When the (110) surface of CdSiN2 (I-42d) (6.7-Å-thick slab) is calculated with r2SCAN meta-GGA, the ionization potential is 5.59 eV.